Computed values

At the PET-OMat-S (machine-learned potential) level, CoPd2Ge7Sb (P1) shows a formation energy of -0.08 eV per atom.